Computed values

hydroxylated α-cristobalite SiO2(101) (single silanols, 4.9 OH/nm²), reaction O-SiH3* + glycol → O-SiH2(OCH2CH2OH)* + H2 (co-reactant's ligand exchange; following O-H* + SiH3(NiPr2) → O-SiH3* + HNiPr2; the grafted Si is bonded to one O of the surface), lateral cell size 1.63 nm² by transition-state theory on RPBE//r2SCAN+rVV10 (remark: r2SCAN+rVV10 missed its lab check on barriers; a higher saddle may lie on the way) → log10 of the barrier-crossing rate in s⁻¹ per vacant site from the gas phase at 100 °C and 1 Torr -17.3, log10 of the barrier-crossing rate in s⁻¹ per vacant site from the gas phase at 200 °C and 1 Torr -14.0, log10 of the barrier-crossing rate in s⁻¹ per vacant site from the gas phase at 300 °C and 1 Torr -11.8, log10 of the barrier-crossing rate in s⁻¹ per vacant site from the gas phase at 400 °C and 1 Torr -10.3, log10(k/s⁻¹) from the adsorbed state at 100 °C -5.8, log10(k/s⁻¹) from the adsorbed state at 200 °C -2.1
H-passivated Si(111), reaction SiH3CH3(g) + H* → SiH2CH3* + H2(g) (exchange with a surface group; the two bonds swap partners) at a surface Si atom, lateral cell area of 1.15 nm² by transition-state theory on ωB97M-V//r2SCAN+rVV10 (remark: not checked against measurements) → log10 r (r in s⁻¹ per free site), from the gas phase at 1 Torr and 400 °C -16.2, log10 r (r in s⁻¹ per free site), from the gas phase at 1 Torr and 600 °C -11.8, log10 r (r in s⁻¹ per free site), from the gas phase at 1 Torr and 800 °C -9.0, log10 r (r in s⁻¹ per free site), from the gas phase at 1 Torr and 1000 °C -7.0, log10(k/s⁻¹) from the adsorbed state at 400 °C -7.9
Ge(111) terminated with one Br per outermost Ge atom, etch step (*Ge)3GeBr + NH3(g) → (*Ge)3Ge(NH2) + HBr(g) (NH3 replacing Br), A = 1.25 nm² per surface cell by transition-state theory on rev-vdW-DF2//r2SCAN+rVV10 (remark: r2SCAN+rVV10 missed its lab check on barriers; a higher saddle may lie on the way; other bonds change too) → log10 r (r in s⁻¹ per free site) from the gas phase at 1 Torr, 25 °C -14.0, log10 r (r in s⁻¹ per free site) from the gas phase at 1 Torr, 250 °C -7.4, log10 r (r in s⁻¹ per free site) from the gas phase at 1 Torr, 600 °C -3.9, log10(k/s⁻¹) from the adsorbed state at 25 °C -7.1